Relaxed structures from a DFT study of Hf on Al's site next to N on O's site in Al2O3 (C2/m)

They can include metastable forms and reference structures, such as a clean host or a free molecule. Learned potentials proposed many of the starting structures, and made any amorphous part.

A periodic cell (Al75HfNO113), relaxed in HSE06:
190
Lattice="1.3653 11.6324 -5.4461 -10.4372 5.8162 -5.4461 3.1706 7.2702 10.8922" pbc="T T T"
Al -8.394 17.429 -9.278
O -8.012 11.622 -7.583
O -7.992 14.534 -7.577
O -7.995 17.44 -7.571
Al -5.22 13.072 -7.071
Al -5.205 15.995 -7.057
O -4.274 11.627 -6.767
O -4.297 14.52 -6.815
Al -8.323 10.172 -6.446
Al -8.313 13.082 -6.448
Al -2.47 14.561 -6.448
Al -8.311 15.986 -6.44
O -6.49 10.171 -5.815
O -0.579 11.6 -5.809
O -6.497 13.077 -5.814
O -6.494 15.993 -5.805
O -6.502 18.915 -5.804
O -8.459 8.707 -5.103
O -2.579 10.162 -5.074
O -8.461 11.641 -5.1
O -2.576 13.036 -5.067
O -8.481 14.544 -5.081
N -2.682 15.995 -5.141
Al -6.653 5.813 -4.452
Al -6.641 8.724 -4.466
Al -0.739 10.141 -4.452
Al -6.643 11.631 -4.46
Al -0.732 12.989 -4.466
Al -6.67 14.532 -4.449
Al -6.669 17.456 -4.442
Al -6.655 20.362 -4.446
O -4.811 8.723 -4.126
O 1.105 10.163 -4.125
O -4.816 11.625 -4.119
O 1.118 13.078 -4.111
O -4.863 14.505 -4.104
O -4.862 17.48 -4.105
Al -3.96 15.993 -3.861
Al -3.878 7.266 -3.831
Al -3.874 10.175 -3.833
Al -3.879 13.083 -3.838
O -6.973 4.36 -3.324
O -6.99 7.283 -3.333
O -1.056 8.704 -3.314
O -6.983 10.177 -3.324
O -1.037 11.578 -3.311
O -7.002 13.072 -3.315
O -6.98 15.993 -3.314
O -6.995 18.917 -3.312
O -6.969 21.815 -3.313
O -1.07 14.361 -3.21
O -3.444 4.363 -2.172
O -3.497 7.274 -2.125
O -3.48 10.18 -2.127
O -3.485 13.085 -2.127
O -3.488 15.993 -2.145
O -3.483 18.902 -2.133
Al -0.641 5.829 -1.629
Al -6.593 7.289 -1.624
Al -0.651 8.721 -1.612
Al -6.574 10.188 -1.616
Al -0.651 11.613 -1.605
Al -6.573 13.089 -1.614
Al -6.572 15.996 -1.612
Al -6.567 18.904 -1.615
Al -6.561 21.806 -1.61
Al -0.636 14.495 -1.517
Al -0.636 17.501 -1.519
O -5.668 5.842 -1.368
O 0.261 15.998 -1.363
O 0.26 4.357 -1.308
O 0.294 7.276 -1.328
O -5.645 8.735 -1.327
O 0.289 10.166 -1.318
O -5.637 11.637 -1.325
O 0.299 13.05 -1.278
O -5.638 14.541 -1.323
O -5.636 17.448 -1.324
O -5.627 20.353 -1.324
Al -3.838 5.798 -1.001
Al -3.803 8.726 -0.995
Al -3.794 11.636 -0.996
Al 2.128 13.073 -0.979
Al -3.797 14.542 -1.005
Al -3.796 17.447 -1.008
Al -3.786 20.353 -1.002
O -1.925 2.796 -0.39
O -1.927 5.927 -0.393
O -1.946 8.756 -0.368
O -7.86 10.187 -0.361
O -1.952 11.643 -0.368
O -7.856 13.094 -0.356
O -1.961 14.542 -0.343
O -1.962 17.449 -0.346
O -3.944 7.322 0.375
O -3.946 10.196 0.364
O 1.959 11.635 0.372
O -3.947 13.09 0.365
O 1.945 14.558 0.37
O -3.947 15.993 0.359
O -3.947 18.896 0.358
O -3.94 21.804 0.357
Al -2.101 7.369 0.977
Al -2.109 10.217 0.989
Al -8.016 11.634 1.001
Al -2.122 13.099 1.005
Al -2.127 15.998 1.009
Al -2.125 18.902 0.998
Hf -2.195 4.363 1.078
O -0.25 7.281 1.335
O -6.184 8.73 1.324
O -0.266 10.199 1.32
O -6.178 11.633 1.322
O -0.276 13.104 1.331
O -6.173 14.537 1.32
O -0.275 16.001 1.313
O -6.173 17.445 1.317
O -0.281 18.899 1.33
O -6.167 20.352 1.318
O -0.114 4.364 1.362
Al 0.746 2.872 1.63
Al 0.744 5.856 1.633
Al -5.247 7.272 1.605
Al 0.67 8.748 1.617
Al -5.241 10.179 1.606
Al 0.666 11.651 1.614
Al -5.239 13.083 1.608
Al 0.666 14.552 1.626
Al -5.24 15.991 1.603
Al 0.662 17.453 1.627
Al -5.236 18.896 1.602
Al -5.224 21.799 1.61
O -2.404 8.781 2.131
O -2.426 11.653 2.13
O -2.434 14.549 2.138
O -2.438 17.447 2.135
O -2.448 20.346 2.115
O -2.435 5.998 2.234
O 1.076 2.896 3.345
O 1.072 5.837 3.349
O 1.069 8.741 3.324
O -4.835 10.175 3.311
O 1.069 11.644 3.317
O -4.829 13.078 3.31
O 1.062 14.55 3.327
O -4.844 15.992 3.309
O 1.059 17.448 3.329
O 1.041 20.353 3.323
Al -2.02 8.75 3.839
Al -2.026 11.643 3.836
Al -2.021 14.54 3.84
Al -2.028 17.443 3.837
O -1.083 10.198 4.127
O -6.986 11.623 4.122
O -1.085 13.09 4.123
O -6.973 14.52 4.117
O -1.09 15.994 4.125
O -1.068 7.314 4.168
Al -5.146 11.626 4.446
Al -5.139 14.53 4.442
Al 0.758 4.367 4.46
Al 0.763 7.294 4.473
Al 0.753 10.193 4.455
Al 0.753 13.091 4.455
Al 0.747 15.996 4.465
Al 0.737 18.904 4.458
O -3.321 8.72 5.072
O 2.579 10.183 5.082
O -3.32 11.629 5.075
O 2.582 13.089 5.079
O -3.315 14.533 5.073
O 2.584 15.986 5.084
O 0.583 5.817 5.822
O 0.596 8.732 5.826
O 0.595 11.635 5.805
O -5.305 13.077 5.805
O 0.591 14.537 5.819
Al 2.425 8.724 6.444
Al -3.482 10.177 6.439
Al 2.425 11.629 6.437
Al 2.428 14.53 6.437
O -1.645 10.174 6.755
O -1.646 13.087 6.757
Al -0.708 11.631 7.036
Al -0.71 8.724 7.063
O 2.107 7.269 7.58
O 2.124 10.175 7.569
O 2.124 13.083 7.567
Al 2.517 7.258 9.281
Al 2.531 10.154 9.266

A periodic cell (Al75HfNO113, charge -1, net moment 1 μB), relaxed in HSE06:
190
Lattice="1.3653 11.6324 -5.4461 -10.4372 5.8162 -5.4461 3.1706 7.2702 10.8922" pbc="T T T"
Al -8.381 17.421 -9.275
O -8.013 11.623 -7.579
O -7.994 14.537 -7.577
O -7.995 17.447 -7.566
Al -5.212 13.071 -7.075
Al -5.185 15.993 -7.054
O -4.281 11.616 -6.778
O -4.284 14.515 -6.814
Al -8.334 10.175 -6.44
Al -8.318 13.083 -6.447
Al -2.441 14.561 -6.414
Al -8.308 15.996 -6.44
O -6.494 10.169 -5.818
O -0.576 11.576 -5.822
O -6.499 13.075 -5.822
O -6.486 15.996 -5.808
O -6.495 18.911 -5.8
O -8.462 8.71 -5.096
O -2.582 10.148 -5.083
O -8.466 11.638 -5.098
O -2.595 13.001 -5.09
O -8.473 14.554 -5.085
N -2.689 15.995 -5.116
Al -6.646 5.809 -4.452
Al -6.643 8.723 -4.466
Al -0.734 10.128 -4.458
Al -6.645 11.631 -4.464
Al -0.72 12.961 -4.498
Al -6.668 14.533 -4.453
Al -6.666 17.465 -4.445
Al -6.645 20.36 -4.436
O -4.813 8.72 -4.131
O 1.119 10.154 -4.131
O -4.819 11.624 -4.125
O 1.142 13.061 -4.125
O -4.869 14.497 -4.111
O -4.865 17.491 -4.107
Al -3.981 15.994 -3.858
Al -3.879 7.265 -3.829
Al -3.876 10.175 -3.843
Al -3.872 13.082 -3.845
O -6.966 4.356 -3.323
O -6.979 7.276 -3.335
O -1.049 8.698 -3.318
O -6.976 10.178 -3.329
O -1.026 11.542 -3.325
O -7.004 13.074 -3.321
O -6.975 15.996 -3.313
O -6.99 18.917 -3.302
O -6.957 21.819 -3.306
O -1.079 14.198 -3.245
O -3.431 4.362 -2.157
O -3.492 7.277 -2.13
O -9.322 8.713 -2.106
O -3.49 10.184 -2.136
O -3.506 13.085 -2.129
O -3.572 15.993 -2.134
O -3.501 18.904 -2.13
Al -0.666 2.892 -1.597
Al -0.666 5.834 -1.599
Al -6.588 7.284 -1.622
Al -0.639 8.742 -1.618
Al -6.574 10.188 -1.622
Al -0.636 11.661 -1.622
Al -6.587 13.086 -1.617
Al -0.668 14.585 -1.588
Al -6.573 15.997 -1.606
Al -0.669 17.413 -1.59
Al -6.569 18.91 -1.605
Al -6.556 21.811 -1.605
O -5.653 5.841 -1.369
O 0.252 4.362 -1.299
O 0.292 7.284 -1.332
O -5.649 8.737 -1.337
O 0.294 10.194 -1.321
O -5.645 11.639 -1.328
O 0.293 13.111 -1.28
O -5.657 14.535 -1.312
O 0.36 16 -1.261
O -5.651 17.455 -1.304
O -5.627 20.359 -1.316
Al -3.808 5.796 -0.97
Al -3.806 8.729 -1.005
Al -3.797 11.639 -1.002
Al 2.118 13.092 -0.978
Al -3.81 14.542 -1.002
Al -3.806 17.447 -1.003
Al -3.782 20.352 -1.004
O -1.941 2.769 -0.368
O -1.942 5.956 -0.37
O -1.94 8.784 -0.385
O -7.844 10.189 -0.352
O -1.946 11.658 -0.381
O -1.97 14.55 -0.35
O -1.971 17.444 -0.352
O -7.857 13.099 -0.349
O -3.96 7.357 0.352
O -3.946 10.213 0.354
O 1.964 11.641 0.374
O -3.949 13.093 0.362
O 1.976 14.55 0.39
O -3.958 15.994 0.37
O -3.95 18.898 0.361
O -3.933 21.8 0.356
Al -2.084 7.4 0.943
Al -2.099 10.236 0.976
Al -8.01 11.641 1.008
Al -2.112 13.11 0.986
Al -2.128 15.998 0.995
Al -2.118 18.894 0.983
Hf -2.25 4.365 1.247
O -0.224 7.299 1.321
O -6.177 8.734 1.328
O -0.252 10.208 1.316
O -6.172 11.637 1.326
O -0.27 13.106 1.334
O -6.174 14.539 1.328
O -0.281 16 1.332
O -6.177 17.445 1.328
O -0.281 18.9 1.33
O -6.164 20.349 1.319
O -0.14 4.365 1.385
Al 0.731 2.874 1.633
Al 0.732 5.856 1.636
Al -5.233 7.274 1.601
Al 0.683 8.757 1.621
Al -5.233 10.182 1.602
Al 0.672 11.658 1.617
Al -5.235 13.088 1.608
Al 0.67 14.556 1.615
Al -5.244 15.992 1.613
Al 0.661 17.452 1.613
Al -5.236 18.893 1.607
Al -5.216 21.792 1.608
O -2.392 8.821 2.114
O -2.417 11.666 2.122
O -2.436 14.548 2.134
O -2.443 17.445 2.128
O -2.442 20.344 2.11
O -2.445 6.166 2.198
O 1.111 5.84 3.345
O 1.068 8.738 3.332
O -4.835 10.177 3.309
O 1.068 11.64 3.324
O -4.829 13.082 3.312
O 1.06 14.545 3.325
O -4.843 15.996 3.316
O 1.054 17.442 3.32
O 1.044 20.348 3.32
Al -2.009 8.705 3.82
Al -2.019 11.624 3.829
Al -2.022 14.531 3.833
Al -2.036 17.435 3.828
O -1.085 10.174 4.128
O -6.978 11.626 4.124
O -1.087 13.08 4.124
O -6.973 14.53 4.119
O -1.096 15.987 4.123
O -1.077 7.257 4.165
Al -5.139 11.626 4.446
Al -5.142 14.534 4.447
Al 0.731 18.899 4.448
Al 0.796 4.368 4.468
Al 0.747 7.278 4.475
Al 0.749 10.185 4.463
Al 0.75 13.089 4.459
Al 0.743 15.993 4.458
O -3.315 8.713 5.062
O 2.577 10.184 5.091
O -3.313 11.623 5.071
O 2.578 13.091 5.088
O -3.315 14.531 5.072
O 2.585 15.98 5.082
O 0.61 5.828 5.841
O 0.592 8.731 5.829
O 0.594 11.633 5.813
O -5.294 13.069 5.805
O 0.589 14.533 5.818
Al 2.424 8.726 6.449
Al -3.474 10.172 6.434
Al 2.427 14.522 6.444
Al 2.421 11.627 6.454
O -1.641 10.177 6.758
O -1.641 13.082 6.757
Al -0.711 8.723 7.066
Al -0.703 11.629 7.054
O 2.118 7.274 7.586
O 2.122 10.174 7.583
O 2.123 13.082 7.581
Al 2.528 7.264 9.283

A periodic cell (Al75HfNO113, charge -2), relaxed in HSE06:
190
Lattice="1.3653 11.6324 -5.4461 -10.4372 5.8162 -5.4461 3.1706 7.2702 10.8922" pbc="T T T"
Al -8.381 17.424 -9.271
O -8.022 11.63 -7.574
O -8 14.547 -7.575
O -7.996 17.46 -7.563
Al -5.212 13.066 -7.081
Al -5.18 15.991 -7.054
O -4.288 11.607 -6.786
O -4.285 14.51 -6.819
Al -8.34 10.181 -6.433
Al -8.324 13.091 -6.444
Al -2.434 14.563 -6.402
Al -8.314 16.012 -6.438
O -6.498 10.171 -5.818
O -0.575 11.568 -5.83
O -6.503 13.076 -5.827
O -6.486 15.997 -5.811
O -6.489 18.904 -5.795
O -8.466 8.714 -5.087
O -2.585 10.142 -5.09
O -8.471 11.639 -5.093
O -2.61 12.984 -5.115
O -8.474 14.56 -5.085
N -2.696 15.994 -5.107
Al -6.644 5.806 -4.452
Al -6.646 8.723 -4.464
Al -0.736 10.127 -4.462
Al -6.646 11.634 -4.465
Al -0.722 12.955 -4.519
Al -6.668 14.535 -4.456
Al -6.662 17.47 -4.446
Al -6.631 20.352 -4.418
O -4.816 8.721 -4.134
O 1.122 10.155 -4.133
O -4.819 11.627 -4.132
O 1.147 13.061 -4.129
O -4.872 14.49 -4.119
O -4.863 17.497 -4.112
Al -3.878 10.177 -3.851
Al -3.992 15.992 -3.86
Al -3.882 7.265 -3.834
Al -3.863 13.084 -3.85
O -6.964 4.352 -3.325
O -6.975 7.273 -3.336
O -1.048 8.699 -3.321
O -6.972 10.18 -3.332
O -1.026 11.531 -3.336
O -7.005 13.077 -3.325
O -1.123 14.136 -3.279
O -6.967 15.998 -3.312
O -6.973 18.908 -3.288
O -6.938 21.821 -3.295
O -3.432 4.361 -2.156
O -3.493 7.279 -2.14
O -9.288 8.721 -2.101
O -3.499 10.186 -2.143
O -3.521 13.082 -2.131
O -3.635 15.992 -2.131
O -3.516 18.906 -2.126
Al -0.692 14.738 -1.654
Al -0.694 17.265 -1.657
Al -0.672 2.901 -1.592
Al -0.671 5.847 -1.594
Al -6.591 7.28 -1.62
Al -0.633 8.771 -1.623
Al -6.577 10.188 -1.624
Al -0.632 11.726 -1.637
Al -6.596 13.085 -1.617
Al -6.562 15.997 -1.603
Al -6.562 18.911 -1.593
Al -6.55 21.816 -1.596
O -5.65 5.839 -1.376
O 0.248 4.372 -1.294
O 0.289 7.302 -1.335
O -5.655 8.737 -1.346
O 0.29 10.232 -1.327
O -5.651 11.639 -1.33
O 0.286 13.181 -1.302
O -5.665 14.527 -1.303
O -5.656 17.458 -1.284
O -5.627 20.363 -1.305
Al -3.8 5.793 -0.958
Al -3.812 8.73 -1.017
Al -3.801 11.643 -1.005
Al 2.1 13.116 -0.971
Al -3.807 14.541 -1
O 0.456 16.003 -1.027
Al -3.8 17.443 -0.998
Al -3.779 20.35 -1.002
O -1.947 2.759 -0.378
O -1.947 5.97 -0.38
O -1.939 8.799 -0.398
O -1.945 11.666 -0.39
O -7.825 10.19 -0.335
O -7.853 13.107 -0.342
O -1.982 14.547 -0.34
O -1.983 17.448 -0.341
O -3.973 7.374 0.325
O -3.948 10.219 0.345
O 1.963 11.644 0.377
O -3.956 13.087 0.36
O 2.017 14.521 0.43
O -3.969 15.994 0.376
O -3.957 18.907 0.364
O -3.931 21.801 0.357
Al -2.085 7.412 0.919
Al -2.096 10.246 0.965
Al -7.999 11.652 1.025
Al -2.108 13.121 0.969
Al -2.132 15.995 0.987
Al -2.116 18.88 0.967
Hf -2.269 4.368 1.327
O -0.219 7.299 1.314
O -6.165 8.731 1.333
O -0.248 10.208 1.312
O -6.163 11.64 1.333
O -0.27 13.105 1.334
O -6.171 14.544 1.336
O -6.18 17.45 1.339
O -0.284 18.898 1.327
O -6.166 20.352 1.323
O -0.152 4.365 1.4
O -0.306 15.997 1.407
Al 0.724 2.876 1.647
Al 0.726 5.854 1.65
Al -5.216 7.269 1.6
Al 0.682 8.756 1.624
Al -5.226 10.183 1.602
Al 0.671 11.659 1.616
Al -5.23 13.094 1.61
Al 0.669 14.558 1.602
Al -5.244 15.998 1.62
Al 0.657 17.445 1.597
Al -5.236 18.897 1.611
Al -5.214 21.794 1.609
O -2.391 8.838 2.099
O -2.414 11.669 2.115
O -2.455 14.542 2.138
O -2.464 17.444 2.131
O -2.441 20.34 2.104
O -2.492 6.233 2.163
O 1.145 5.834 3.35
O 1.065 8.726 3.334
O -4.837 10.18 3.311
O 1.06 11.631 3.325
O -4.832 13.086 3.317
O 1.059 14.536 3.322
O -4.848 16.002 3.325
O 1.053 17.44 3.312
O 1.041 20.346 3.311
Al -2.006 8.645 3.802
Al -2.016 11.599 3.821
Al -2.024 14.519 3.829
Al -2.043 17.425 3.824
O -1.086 7.191 4.141
O -1.091 10.14 4.122
O -6.973 11.631 4.132
O -1.091 13.065 4.124
O -6.969 14.541 4.126
O -1.104 15.978 4.133
Al -5.135 11.627 4.447
Al 0.739 15.99 4.446
Al 0.725 18.896 4.433
Al 0.836 4.369 4.494
Al 0.727 7.257 4.481
Al 0.742 10.171 4.463
Al 0.747 13.084 4.455
Al -5.143 14.539 4.452
O -3.314 8.708 5.055
O 2.576 10.184 5.089
O -3.311 11.62 5.067
O 2.576 13.09 5.091
O -3.317 14.531 5.072
O 2.584 15.978 5.081
O 0.589 8.732 5.829
O 0.591 11.631 5.814
O -5.292 13.067 5.809
O 0.587 14.53 5.816
O 0.648 5.859 5.88
Al 2.426 8.727 6.446
Al -3.47 10.164 6.427
Al 2.424 14.522 6.445
Al 2.42 11.627 6.454
O -1.641 10.177 6.755
O -1.641 13.08 6.753
Al -0.716 8.72 7.061
Al -0.703 11.628 7.057
O 2.138 7.287 7.597
O 2.125 10.177 7.584
O 2.123 13.084 7.582
Al 2.537 7.272 9.29

A periodic cell (Al75HfNO113), relaxed in DD-r2SCAN (33.2% exact exchange):
190
Lattice="1.3586 11.5454 -5.41 -10.3475 5.7727 -5.41 3.1359 7.2159 10.82" pbc="T T T"
Al -8.316 17.297 -9.216
O -7.938 11.534 -7.533
O -7.918 14.425 -7.527
O -7.921 17.309 -7.521
Al -5.176 12.973 -7.024
Al -5.16 15.875 -7.01
O -4.256 14.409 -6.772
O -4.234 11.539 -6.724
Al -8.251 10.096 -6.402
Al -8.241 12.983 -6.405
Al -2.444 14.449 -6.405
Al -8.239 15.866 -6.397
O -6.433 10.095 -5.775
O -0.571 11.511 -5.768
O -6.44 12.979 -5.774
O -6.436 15.873 -5.764
O -6.445 18.772 -5.763
O -8.388 8.641 -5.072
O -8.39 11.553 -5.069
N -2.66 15.875 -5.106
O -2.556 10.085 -5.043
O -2.555 12.936 -5.036
O -8.411 14.434 -5.05
Al -6.598 5.769 -4.423
Al -6.585 8.658 -4.437
Al -0.732 10.064 -4.423
Al -6.588 11.543 -4.432
Al -0.726 12.889 -4.435
Al -6.616 14.422 -4.42
Al -6.615 17.325 -4.413
Al -6.6 20.209 -4.417
O -4.771 8.657 -4.097
O 1.097 10.085 -4.095
O -4.776 11.537 -4.09
O 1.11 12.979 -4.082
O -4.824 14.395 -4.074
O -4.824 17.35 -4.074
Al -3.842 7.211 -3.805
Al -3.837 10.098 -3.808
Al -3.843 12.985 -3.812
Al -3.928 15.873 -3.833
O -6.92 4.327 -3.302
O -6.936 7.228 -3.311
O -1.051 8.637 -3.292
O -6.93 10.101 -3.302
O -1.033 11.489 -3.288
O -6.949 12.973 -3.292
O -6.927 15.872 -3.291
O -6.943 18.775 -3.289
O -6.917 21.651 -3.291
O -1.064 14.246 -3.186
O -3.41 4.33 -2.157
O -3.463 7.22 -2.111
O -3.447 10.103 -2.113
O -3.453 12.986 -2.113
O -3.455 15.873 -2.131
O -3.451 18.761 -2.119
Al -0.641 5.785 -1.618
Al -6.543 7.235 -1.614
Al -0.65 8.655 -1.601
Al -6.524 10.111 -1.606
Al -0.649 11.525 -1.594
Al -6.522 12.991 -1.604
Al -6.523 15.875 -1.6
Al -6.517 18.761 -1.604
Al -6.511 21.642 -1.599
Al -0.633 14.384 -1.506
Al -0.633 17.371 -1.507
O -5.621 5.799 -1.362
O 0.258 15.878 -1.359
O 0.257 4.324 -1.301
O 0.292 7.221 -1.321
O -5.599 8.669 -1.32
O 0.287 10.089 -1.311
O -5.591 11.55 -1.318
O 0.297 12.951 -1.27
O -5.592 14.432 -1.316
O -5.59 17.317 -1.317
O -5.582 20.201 -1.317
Al -3.806 5.756 -0.995
Al -3.771 8.661 -0.988
Al -3.763 11.548 -0.989
Al 2.111 12.974 -0.971
Al -3.766 14.433 -0.997
Al -3.764 17.316 -1.001
Al -3.755 20.201 -0.995
O -1.911 2.772 -0.385
O -1.912 5.884 -0.387
O -1.931 8.691 -0.363
O -7.796 10.11 -0.356
O -1.937 11.556 -0.363
O -7.792 12.996 -0.351
O -1.946 14.433 -0.338
O -1.946 17.318 -0.341
O -3.916 7.268 0.37
O -3.918 10.12 0.359
O 1.94 11.546 0.368
O -3.918 12.992 0.361
O 1.926 14.448 0.365
O -3.918 15.873 0.355
O -3.918 18.754 0.354
O -3.912 21.64 0.353
Al -2.087 7.315 0.972
Al -2.096 10.14 0.982
Al -7.955 11.546 0.993
Al -2.108 13.001 0.998
Al -2.113 15.878 1.002
Al -2.111 18.76 0.991
Hf -2.178 4.33 1.076
O -0.251 7.226 1.328
O -6.137 8.664 1.317
O -0.268 10.123 1.313
O -6.131 11.545 1.315
O -0.277 13.006 1.324
O -6.127 14.427 1.313
O -0.277 15.881 1.305
O -6.127 17.313 1.311
O -0.283 18.757 1.323
O -6.12 20.198 1.311
O -0.111 4.33 1.355
Al 0.742 2.848 1.619
Al 0.741 5.813 1.623
Al -5.204 7.217 1.594
Al 0.664 8.683 1.607
Al -5.198 10.102 1.596
Al 0.66 11.564 1.604
Al -5.197 12.985 1.597
Al 0.66 14.443 1.616
Al -5.198 15.871 1.592
Al 0.657 17.321 1.616
Al -5.194 18.754 1.592
Al -5.181 21.634 1.599
O -2.392 8.716 2.118
O -2.414 11.566 2.117
O -2.422 14.44 2.125
O -2.426 17.316 2.121
O -2.436 20.193 2.102
O -2.423 5.959 2.223
O 1.068 2.873 3.323
O 1.064 5.793 3.327
O 1.061 8.675 3.302
O -4.796 10.098 3.288
O 1.06 11.556 3.295
O -4.79 12.979 3.288
O 1.053 14.44 3.305
O -4.804 15.872 3.286
O 1.05 17.316 3.306
O 1.033 20.199 3.3
Al -2.011 8.685 3.814
Al -2.018 11.556 3.811
Al -2.012 14.431 3.814
Al -2.02 17.312 3.811
O -1.063 7.26 4.14
O -1.078 10.122 4.099
O -6.934 11.535 4.093
O -1.08 12.992 4.095
O -6.921 14.411 4.088
O -1.085 15.874 4.096
Al 0.747 4.333 4.431
Al 0.752 7.239 4.444
Al 0.743 10.116 4.426
Al -5.109 11.538 4.417
Al 0.742 12.992 4.426
Al -5.101 14.421 4.412
Al 0.736 15.875 4.436
Al 0.727 18.761 4.429
O -3.298 8.654 5.041
O -3.298 11.541 5.044
O 2.556 12.99 5.048
O -3.292 14.424 5.042
O 2.553 10.106 5.051
O 2.558 15.865 5.053
O 0.57 5.773 5.781
O 0.583 8.667 5.785
O 0.583 11.548 5.765
O -5.27 12.979 5.765
O 0.578 14.427 5.778
Al 2.397 8.658 6.401
Al -3.462 10.1 6.396
Al 2.397 11.541 6.395
Al 2.4 14.42 6.394
O -1.64 10.097 6.713
O -1.64 12.989 6.714
Al -0.708 8.658 7.016
Al -0.707 11.543 6.99
O 2.077 7.214 7.53
O 2.094 10.098 7.52
O 2.093 12.984 7.517
Al 2.484 7.203 9.22
Al 2.497 10.077 9.204

A periodic cell (Al75HfNO113, charge -1, net moment 1 μB), relaxed in DD-r2SCAN (33.2% exact exchange):
190
Lattice="1.3586 11.5454 -5.41 -10.3475 5.7727 -5.41 3.1359 7.2159 10.82" pbc="T T T"
Al -8.306 17.289 -9.214
O -7.942 11.535 -7.529
O -7.923 14.427 -7.527
O -7.922 17.315 -7.516
Al -5.171 12.972 -7.028
Al -5.143 15.873 -7.007
O -4.247 14.404 -6.772
O -4.243 11.528 -6.735
Al -8.264 10.098 -6.396
Al -8.248 12.984 -6.404
Al -2.419 14.45 -6.371
Al -8.238 15.875 -6.397
O -6.439 10.093 -5.777
O -0.569 11.488 -5.781
O -6.444 12.977 -5.781
O -6.43 15.875 -5.767
O -6.44 18.769 -5.76
O -8.394 8.644 -5.065
O -2.562 10.07 -5.052
O -8.398 11.55 -5.066
O -2.575 12.902 -5.058
O -8.406 14.444 -5.053
N -2.673 15.875 -5.08
Al -0.716 12.862 -4.467
Al -6.593 5.765 -4.423
Al -6.59 8.657 -4.437
Al -0.729 10.05 -4.43
Al -6.592 11.543 -4.435
Al -6.617 14.423 -4.424
Al -6.615 17.333 -4.415
Al -6.592 20.207 -4.407
O -4.775 8.654 -4.102
O 1.108 10.076 -4.102
O -4.781 11.536 -4.096
O 1.131 12.962 -4.095
O -4.833 14.386 -4.08
O -4.83 17.361 -4.076
Al -3.845 7.21 -3.804
Al -3.842 10.098 -3.818
Al -3.838 12.983 -3.819
Al -3.953 15.873 -3.831
O -6.915 4.323 -3.3
O -6.928 7.221 -3.312
O -1.046 8.631 -3.296
O -6.926 10.101 -3.307
O -1.023 11.452 -3.303
O -6.954 12.975 -3.299
O -6.924 15.876 -3.29
O -6.94 18.775 -3.28
O -6.905 21.655 -3.284
O -1.078 14.081 -3.217
O -3.4 4.328 -2.142
O -3.46 7.223 -2.117
O -9.245 8.647 -2.091
O -3.459 10.107 -2.123
O -3.478 12.986 -2.115
O -3.54 15.873 -2.121
O -3.473 18.763 -2.115
Al -0.667 2.87 -1.585
Al -0.668 5.789 -1.587
Al -6.54 7.229 -1.612
Al -0.64 8.675 -1.607
Al -6.526 10.111 -1.611
Al -0.637 11.572 -1.611
Al -6.539 12.988 -1.606
Al -0.665 14.471 -1.577
Al -6.526 15.877 -1.595
Al -0.666 17.287 -1.579
Al -6.521 18.768 -1.594
Al -6.508 21.647 -1.594
O -5.608 5.798 -1.363
O 0.247 4.329 -1.291
O 0.287 7.228 -1.324
O -5.605 8.671 -1.33
O 0.289 10.117 -1.314
O -5.601 11.552 -1.32
O 0.29 13.009 -1.27
O -5.613 14.426 -1.305
O 0.352 15.88 -1.252
O -5.608 17.323 -1.298
O -5.584 20.206 -1.309
Al -3.779 5.753 -0.962
Al -3.777 8.664 -0.998
Al -3.769 11.552 -0.995
Al 2.1 12.993 -0.971
Al -3.781 14.432 -0.995
Al -3.777 17.316 -0.996
Al -3.754 20.2 -0.997
O -1.929 2.746 -0.361
O -1.929 5.913 -0.363
O -1.927 8.719 -0.38
O -1.933 11.571 -0.376
O -1.957 17.312 -0.35
O -7.782 10.112 -0.347
O -7.795 13 -0.344
O -1.956 14.442 -0.348
O -3.933 7.303 0.347
O -3.919 10.137 0.349
O 1.942 11.553 0.37
O -3.922 12.995 0.358
O 1.954 14.441 0.385
O -3.931 15.873 0.364
O -3.923 18.756 0.356
O -3.906 21.637 0.352
Al -2.074 7.346 0.938
Al -2.088 10.16 0.969
Al -7.95 11.553 1.001
Al -2.101 13.012 0.978
Al -2.116 15.878 0.987
Al -2.107 18.753 0.975
Hf -2.238 4.331 1.246
O -0.229 7.244 1.314
O -6.133 8.668 1.321
O -0.257 10.132 1.309
O -6.127 11.549 1.319
O -0.274 13.008 1.327
O -6.129 14.429 1.321
O -0.285 15.88 1.325
O -6.133 17.314 1.321
O -0.285 18.758 1.323
O -6.12 20.195 1.313
O -0.14 4.331 1.38
Al 0.724 2.85 1.623
Al 0.725 5.813 1.626
Al -5.193 7.219 1.591
Al 0.675 8.692 1.611
Al -5.192 10.105 1.592
Al 0.664 11.571 1.607
Al -5.194 12.989 1.597
Al 0.663 14.447 1.605
Al -5.203 15.872 1.602
Al 0.654 17.32 1.602
Al -5.195 18.751 1.597
Al -5.176 21.628 1.598
O -2.383 8.758 2.1
O -2.408 11.579 2.109
O -2.426 14.439 2.119
O -2.433 17.314 2.113
O -2.433 20.191 2.096
O -2.437 6.128 2.19
O 1.098 5.796 3.324
O 1.058 8.672 3.309
O -4.798 10.101 3.287
O 1.056 11.552 3.302
O -4.791 12.984 3.29
O 1.049 14.435 3.303
O -4.806 15.876 3.294
O 1.044 17.31 3.297
O 1.035 20.194 3.297
Al -2.004 8.64 3.794
Al -2.013 11.536 3.803
Al -2.016 14.421 3.807
Al -2.03 17.303 3.802
O -1.073 7.205 4.139
O -1.082 10.097 4.099
O -6.927 11.539 4.095
O -1.085 12.981 4.095
O -6.923 14.421 4.09
O -1.093 15.866 4.094
Al 0.781 4.335 4.44
Al 0.736 7.224 4.447
Al 0.736 10.108 4.435
Al -5.104 11.539 4.417
Al 0.737 12.99 4.43
Al -5.107 14.425 4.418
Al 0.731 15.872 4.429
Al 0.719 18.756 4.418
O -3.296 8.647 5.031
O -3.293 11.536 5.04
O -3.294 14.422 5.04
O 2.557 15.859 5.05
O 2.548 10.107 5.06
O 2.55 12.991 5.057
O 0.595 5.783 5.8
O 0.578 8.665 5.789
O 0.579 11.546 5.773
O -5.261 12.971 5.764
O 0.574 14.423 5.777
Al 2.394 8.66 6.407
Al -3.456 10.095 6.391
Al 2.391 11.539 6.411
Al 2.397 14.412 6.401
O -1.638 10.1 6.716
O -1.638 12.984 6.715
Al -0.712 8.657 7.019
Al -0.704 11.542 7.008
O 2.086 7.218 7.536
O 2.09 10.097 7.535
O 2.09 12.983 7.532
Al 2.492 7.209 9.221
